Zr2Pt2S6TeSe in Cm was studied in PET-OMat-S (machine-learned potential) (remark: doubtful: it includes the strain energy of another functional's geometry), where its mixing energy relative to ZrPtS3Te and ZrPtS3Se in the P3m1 structure equals -2.760 meV per atom.